Simulation summary

## Cs2TlCeSe4 in P2/m
r2SCAN+rVV10 results
magnitude of the Ce spin magnetic moment with spin-orbit coupling: 0.73 μB